First-principles data

Q: What does PBE0-D3(BJ)/SMD//B3LYP-D4 give for Si-N bond breaking by H2O (aqueous, Si3N4 cluster model SiF₃-NHSiH₃) (pure water, 6 explicit water molecules added, via the associative pathway) (remark: this method missed its lab check; the change with temperature is unreliable; rough, as its top isn't a saddle; ωB97M-V's Si-N barriers are far below those from measured etch rates)?
A: The log₁₀(k_TST/s⁻¹) per bond (pure H₂O, 80 °C) is 7.9 and the log₁₀(k_TST/s⁻¹) per bond (pure H₂O, 160 °C) is 7.5.

Q: What does ωB97M-V/C-PCM//B3LYP-D4 give for breaking of the Si–O bond in the SiO₂ model compound Si(OSiH₃)₂(OH)-OH by the HO₂⁻ ion (its O–O bond remaining unbroken) under aqueous conditions (extra explicit waters: 3, etchant: 1 M, mechanism: associative) (remark: this method missed its lab check; the change with temperature is unreliable)?
A: The log₁₀(k_TST/s⁻¹) per bond (80 °C, [etchant] = 1 M) is 2.7.

Task: estimate the ωB97M-V/C-PCM//B3LYP-D4 result for the aqueous Hf(OH)F₂-OHf(OH)₃ + HF reaction (Hf–O cleavage, HfO₂ cluster model) (3 extra explicit H2O, [etchant] = 1 M, incoming ligand coordinates to the metal first) (remark: this method missed its lab check; the change with temperature is unreliable; the metal has fewer neighbors than in many solids, so may react far more easily than its film; the metal may hold too few waters; ωB97M-V's barriers on metals are below measured ones; forms with a further bridge, which can be much lower, were left out).
Answer: log₁₀(k_TST/s⁻¹) per bond (80 °C, [etchant] = 1 M) 1.9

Q: What does ωB97M-V/SMD//B3LYP-D4 give for the aqueous cleavage of the Sn-N bond of Sn(OH)3-NHSn(OH)3 (a cluster model of the oxidised surface of a nitride of Sn) by HF with H3O⁺ (3 further explicit waters, etchant at 1 mol/L, its parts already together, a path on which the metal first binds the new group) (remark: this method missed its lab check; the metal has fewer neighbors than in many solids, so may react far more easily than its film; the metal may hold too few waters; ωB97M-V's barriers on metals are below measured ones; forms with a further bridge, which can be much lower, were left out)?
A: The log10 k (Eyring, per bond, k in s⁻¹, 25 °C, 1 M preassociated etchant) is -1.3.

Task: estimate the ωB97M-V/C-PCM//B3LYP-D4 result for breaking of the silicon-oxygen (Si-O) bond of the SiGe model cluster Si(GeH₃)₃-OH by OH⁻ in water (extra explicit waters: 3, etchant: 1 M, mechanism: associative) (remark: this method missed its lab check; the change with temperature is unreliable).
Answer: log₁₀(k_TST/s⁻¹) per bond (80 °C, [etchant] = 1 M) 5.2

Task: estimate the LC-ωPBE-D3(BJ)/SMD//B3LYP-D4 result for the aqueous cleavage of the Al-O bond of AlCl2(H2O)-OAl(OH)2(H2O) (a cluster model of Al2O3) by HCl (3 further explicit waters, etchant at 1 mol/L, its parts already together, a path on which the metal first binds the new group) (remark: this method missed its lab check; the change with temperature is unreliable; the metal has fewer neighbors than in many solids, so may react far more easily than its film; the metal may hold too few waters; ωB97M-V's barriers on metals are below measured ones; forms with a further bridge, which can be much lower, were left out).
Answer: log10 k (Eyring, per bond, k in s⁻¹, 80 °C, 1 M preassociated etchant) 3.6

Task: estimate the r2SCAN-D4/SMD//B3LYP-D4 result for OH⁻-mediated Ti–O bond scission in the TiO₂ model cluster Ti(OH)₃-OTi(OH)₃ in water (1 extra explicit H2O, 1 M etchant, hydrolysis) (remark: this method missed its lab check; the change with temperature is unreliable; the metal has fewer neighbors than in many solids, so may react far more easily than its film; the metal may hold too few waters; with so few waters the barrier may be far off; ωB97M-V's barriers on metals are below measured ones; forms with a further bridge, which can be much lower, were left out).
Answer: log₁₀(k_TST/s⁻¹) per bond (80 °C, [etchant] = 1 M) 8.6

Task: estimate the ωB97M-V/C-PCM//B3LYP-D4 result for H₃O⁺-mediated acidic hydrolysis of the Si-H bond of Si(SiH₃)₂F-H in water (model of silicon) (extra explicit waters: 3, etchant: 1 M, mechanism: associative) (remark: this method missed its lab check; the change with temperature is unreliable; probably too high, as the hydronium must stay beside the bond).
Answer: log₁₀(k_TST/s⁻¹) per bond (80 °C, [etchant] = 1 M) -6.0 and log₁₀(k_TST/s⁻¹) per bond (160 °C, [etchant] = 1 M) -4.2

Q: What does PBE0-D3(BJ)/SMD//B3LYP-D4 give for the aqueous cleavage of the Sn-O bond of SnF3-OSn(OH)3 (a cluster model of SnO2) by H3PO4 (3 further explicit waters, etchant at 1 mol/L, a path on which the metal first binds the new group) (remark: this method missed its lab check; the change with temperature is unreliable; rough, as its top isn't a saddle; the metal has fewer neighbors than in many solids, so may react far more easily than its film; the metal may hold too few waters; ωB97M-V's barriers on metals are below measured ones; forms with a further bridge, which can be much lower, were left out)?
A: The log₁₀(k_TST/s⁻¹) per bond (80 °C, [etchant] = 1 M) is 3.3 and the log₁₀(k_TST/s⁻¹) per bond (160 °C, [etchant] = 1 M) is 4.9.

Task: estimate the LC-ωPBE-D3(BJ)/SMD//B3LYP-D4 result for the aqueous cleavage of the Si-O bond of Si(OH)2F-OSiH3 (a cluster model of SiO2) by water (6 further explicit waters, in pure water, associative path) (remark: this method missed its lab check; the change with temperature is unreliable).
Answer: log₁₀(k_TST/s⁻¹) per bond (pure H₂O, 80 °C) 4.2 and log₁₀(k_TST/s⁻¹) per bond (pure H₂O, 160 °C) 3.9

Task: estimate the ωB97M-V/C-PCM//B3LYP-D4 result for HF₂⁻-mediated Si–O bond scission in the SiO₂ model cluster Si(OSiH₃)(OH)₂-OSiH₃ in water (extra explicit waters: 6, etchant: 1 M, mechanism: associative) (remark: this method missed its lab check; the change with temperature is unreliable).
Answer: log₁₀(k_TST/s⁻¹) per bond (80 °C, [etchant] = 1 M) 3.4

Task: estimate the r2SCAN-D4/SMD//B3LYP-D4 result for Si–Si bond rupture on H₂O attack in aqueous medium (silicon represented by the cluster Si(SiH₃)F₂–SiH₃) (pure water, 4 explicit water molecules added, via the associative pathway) (remark: this method missed its lab check; the change with temperature is unreliable).
Answer: log₁₀(k_TST/s⁻¹) per bond (pure H₂O, 80 °C) 1.2 and log₁₀(k_TST/s⁻¹) per bond (pure H₂O, 160 °C) 1.6

Task: estimate the ωB97M-V/C-PCM//B3LYP-D4 result for OH⁻-mediated Si–O bond scission in the SiO₂ model cluster Si(OH)F₂-OSiH₃ in water (extra explicit waters: 2, etchant: 1 M, mechanism: associative) (remark: this method missed its lab check; the change with temperature is unreliable).
Answer: log₁₀(k_TST/s⁻¹) per bond (80 °C, [etchant] = 1 M) 4.9

Q: What does PBE0-D3(BJ)/SMD//B3LYP-D4 give for the Si-Si bond of SiH(OH)-Si on an edge of an H-terminated ten-atom silicon cluster (a (100) surface model), oxidized by H₂O₂ in the presence of HF in water (microsolvated by 3 additional waters, 1 M etchant with its components preassociated, oxidation via a stepwise route) (remark: this method missed its lab check; the change with temperature is unreliable)?
A: The log10 k (Eyring, per bond, k in s⁻¹, 80 °C, 1 M preassociated etchant) is 1.5.

Q: What does r2SCAN-D4/SMD//B3LYP-D4 give for the aqueous oxidation of the Si-H bond of SiF₃-H by H₂O₂ with F⁻ (microsolvated by 3 additional waters, 1 M etchant with its components preassociated, oxidation via a stepwise route) (remark: this method missed its lab check; the change with temperature is unreliable)?
A: The log10 k (Eyring, per bond, k in s⁻¹, 80 °C, 1 M preassociated etchant) is 4.3.

Q: What does r2SCAN-D4/SMD//B3LYP-D4 give for the aqueous cleavage of the Si-O bond of Si(SiH3)3-OH (a cluster model of silicon) by water (helped by H3PO4) (3 further explicit waters, etchant at 1 mol/L, direct path with no adduct) (remark: this method missed its lab check; the change with temperature is unreliable)?
A: The log₁₀(k_TST/s⁻¹) per bond (80 °C, [etchant] = 1 M) is -0.1 and the log₁₀(k_TST/s⁻¹) per bond (160 °C, [etchant] = 1 M) is 0.3.

Q: What does r2SCAN-D4/SMD//B3LYP-D4 give for Al–O bond cleavage in Al(OH)F(H₂O)-OAl(OH)₂(H₂O) (a cluster model of Al₂O₃) by H₂O₂ in aqueous solution with the reagent's O–O bond left intact (3 extra explicit H2O, [etchant] = 1 M, incoming ligand coordinates to the metal first) (remark: this method missed its lab check; the change with temperature is unreliable; the metal has fewer neighbors than in many solids, so may react far more easily than its film; the metal may hold too few waters; ωB97M-V's barriers on metals are below measured ones; forms with a further bridge, which can be much lower, were left out)?
A: The log₁₀(k_TST/s⁻¹) per bond (80 °C, [etchant] = 1 M) is 6.0.

Q: What does ωB97M-V/C-PCM//B3LYP-D4 give for the aqueous cleavage of the Si-C bond of SiF3-CH2OH (a cluster model of a low-k film, as made or after a plasma) by water (3 further explicit waters, in pure water, associative path) (remark: this method missed its lab check; the change with temperature is unreliable)?
A: The log₁₀(k_TST/s⁻¹) per bond (pure H₂O, 80 °C) is -9.3 and the log₁₀(k_TST/s⁻¹) per bond (pure H₂O, 160 °C) is -6.8.

Q: What does PBE0-D3(BJ)/SMD//B3LYP-D4 give for the aqueous cleavage of the Ge-Ge bond of Ge(OGeH3)2(GeH3)-GeH3 (a cluster model of germanium under its native oxide) by F⁻ (adduct-free direct pathway, 1 M etchant, 3 added explicit waters) (remark: this method missed its lab check; the change with temperature is unreliable; ωB97M-V's barriers for Ge and SiGe are far above those from measured etch rates)?
A: The log₁₀(k_TST/s⁻¹) per bond (80 °C, [etchant] = 1 M) is -7.5.

Task: estimate the PBE0-D3(BJ)/SMD//B3LYP-D4 result for aqueous-phase H₃PO₄-mediated hydrolysis of the Si–N linkage in hydrogen-rich nitride or polysilazane modeled as the SiH(NH₂)₂-NHSiH₃ cluster (extra explicit waters: 3, etchant: 1 M, mechanism: associative) (remark: this method missed its lab check; the change with temperature is unreliable; probably overstates the barrier, as another protonated group would leave first; another of the molecules may react from a side branch more easily; ωB97M-V's Si-N barriers are far below those from measured etch rates).
Answer: log₁₀(k_TST/s⁻¹) per bond (80 °C, [etchant] = 1 M) 5.4 and log₁₀(k_TST/s⁻¹) per bond (160 °C, [etchant] = 1 M) 6.5

Q: What does r2SCAN-D4/SMD//B3LYP-D4 give for the aqueous cleavage of the Si-C bond of Si(OH)2-CH2 in the ring Si(OH)2CH2(SiH2CH2) (a cluster model of SiC or SiCO) by OH⁻ (3 further explicit waters, etchant at 1 mol/L, associative path) (remark: this method missed its lab check; the change with temperature is unreliable)?
A: The log₁₀(k_TST/s⁻¹) per bond (80 °C, [etchant] = 1 M) is 5.0.

Q: What does ωB97M-V/C-PCM//B3LYP-D4 give for the aqueous cleavage of the Si-H bond of Si-H on the dimer of a nine-atom cage cut from Si(100) and capped with H (a cluster model of silicon) by HF with H3O⁺ (direct reaction with 1 M pre-associated etchant without forming an adduct, 3 extra explicit solvent waters) (remark: this method missed its lab check; the change with temperature is unreliable)?
A: The log10 k (Eyring, per bond, k in s⁻¹, 80 °C, 1 M preassociated etchant) is -11.6.

Q: What does r2SCAN-D4/SMD//B3LYP-D4 give for the aqueous In(OH)₂(H₂O)-AsH₂ + H₂SO₄ reaction (In–As cleavage, InAs cluster model) (3 more waters included explicitly, 1 mol dm⁻³ etchant with its components already associated, metal first takes up the new ligand) (remark: this method missed its lab check; the metal has fewer neighbors than in many solids, so may react far more easily than its film; the metal may hold too few waters; ωB97M-V's barriers on metals are below measured ones)?
A: The log10 k (Eyring, per bond, k in s⁻¹, 25 °C, 1 M preassociated etchant) is -1.6.

Task: estimate the ωB97M-V/C-PCM//B3LYP-D4 result for cleavage of W-O in WO₂(OH)-OWO₂OH by HOOC-COOH in water, WO₂(OH)-OWO₂OH being a cluster model of WO₃ (3 extra explicit H2O, [etchant] = 1 M, incoming ligand coordinates to the metal first) (remark: this method missed its lab check; the change with temperature is unreliable; the metal has fewer neighbors than in many solids, so may react far more easily than its film; the metal may hold too few waters; ωB97M-V's barriers on metals are below measured ones; forms with a further bridge, which can be much lower, were left out).
Answer: log₁₀(k_TST/s⁻¹) per bond (80 °C, [etchant] = 1 M) 6.0

Task: estimate the LC-ωPBE-D3(BJ)/SMD//B3LYP-D4 result for the aqueous cleavage of the Si-Ge bond of Si(OH)3-Ge(GeH3)3 (a cluster model of SiGe) by HF (3 further explicit waters, etchant at 1 mol/L, associative path) (remark: this method missed its lab check; the change with temperature is unreliable; ωB97M-V's barriers for Ge and SiGe are far above those from measured etch rates).
Answer: log₁₀(k_TST/s⁻¹) per bond (80 °C, [etchant] = 1 M) 1.7

Q: What does LC-ωPBE-D3(BJ)/SMD//B3LYP-D4 give for Si–Ge bond oxidation in SiF₃-Ge(GeH₃)₃ (SiGe model cluster) by aqueous HO₂⁻ (stepwise oxidative pathway, 1 M etchant, 3 added explicit waters) (remark: this method missed its lab check; the change with temperature is unreliable; another path, with a much lower barrier, may be taken instead; ωB97M-V's barriers for Ge and SiGe are far above those from measured etch rates)?
A: The log₁₀(k_TST/s⁻¹) per bond (80 °C, [etchant] = 1 M) is 4.7.

Task: estimate the LC-ωPBE-D3(BJ)/SMD//B3LYP-D4 result for Ge–O bond cleavage in Ge(OH)-OGeOH (a cluster model of GeO) by H₂O₂ in aqueous solution with the reagent's O–O bond left intact (extra explicit waters: 3, etchant: 1 M, mechanism: associative) (remark: this method missed its lab check; the change with temperature is unreliable).
Answer: log₁₀(k_TST/s⁻¹) per bond (80 °C, [etchant] = 1 M) 6.7

Task: estimate the r2SCAN-D4/SMD//B3LYP-D4 result for V-O bond breaking by HF(aq) plus H₃O⁺(aq) in V₂O₅ modeled as a VO(OH)₂-OVO(OH)₂ cluster (3 more waters included explicitly, 1 mol dm⁻³ etchant with its components already associated, metal first takes up the new ligand) (remark: this method missed its lab check; the change with temperature is unreliable; the metal has fewer neighbors than in many solids, so may react far more easily than its film; the metal may hold too few waters; ωB97M-V's barriers on metals are below measured ones; forms with a further bridge, which can be much lower, were left out).
Answer: log10 k (Eyring, per bond, k in s⁻¹, 80 °C, 1 M preassociated etchant) 4.2

Q: What does r2SCAN-D4/SMD//B3LYP-D4 give for scission of the Sn-O linkage in Sn(OH)₃-OSn(OH)₂CH₃, a cluster model for a tin-oxo photoresist, by the OH⁻ anion in water (3 more waters included explicitly, 1 mol dm⁻³ etchant, proceeds by hydrolysis) (remark: this method missed its lab check; the change with temperature is unreliable; the metal has fewer neighbors than in many solids, so may react far more easily than its film; the metal may hold too few waters; ωB97M-V's barriers on metals are below measured ones; forms with a further bridge, which can be much lower, were left out)?
A: The log₁₀(k_TST/s⁻¹) per bond (80 °C, [etchant] = 1 M) is 7.5.

Task: estimate the ωB97M-V/C-PCM//B3LYP-D4 result for the aqueous cleavage of the In-O bond of In(OH)2(H2O)-OSn(OH)3 (a cluster model of an oxide of In, Ga, Zn or Sn, such as IGZO or ITO) by H2O2 (keeping its O-O bond) (3 extra explicit H2O, [etchant] = 1 M, incoming ligand coordinates to the metal first) (remark: this method missed its lab check; the change with temperature is unreliable; the metal has fewer neighbors than in many solids, so may react far more easily than its film; the metal may hold too few waters; ωB97M-V's barriers on metals are below measured ones; forms with a further bridge, which can be much lower, were left out).
Answer: log₁₀(k_TST/s⁻¹) per bond (80 °C, [etchant] = 1 M) 5.3

Q: What does ωB97M-V/C-PCM//B3LYP-D4 give for aqueous cleavage of the Si–O bond of SiF₃–OGe(OH)₃, a cluster model of the oxide of SiGe, by water assisted by H₃PO₄ (extra explicit waters: 3, etchant: 1 M, mechanism: associative) (remark: this method missed its lab check; the change with temperature is unreliable)?
A: The log₁₀(k_TST/s⁻¹) per bond (80 °C, [etchant] = 1 M) is 4.0 and the log₁₀(k_TST/s⁻¹) per bond (160 °C, [etchant] = 1 M) is 3.3.

Q: What does LC-ωPBE-D3(BJ)/SMD//B3LYP-D4 give for the reaction SiF₃-SiH₂SiH₃ + F⁻ (Si-Si cleavage, aqueous, Si cluster model) (extra explicit waters: 3, etchant: 1 M, mechanism: associative) (remark: this method missed its lab check; the change with temperature is unreliable)?
A: The log₁₀(k_TST/s⁻¹) per bond (80 °C, [etchant] = 1 M) is -0.4.